Simulation summary

Ba2LaO6Ta in #12 by r2SCAN -> calculated band gap 4.11 eV
O6Si2Zr in #21, pressurized to 5 GPa by optB88-vdW -> calculated band gap 5.06 eV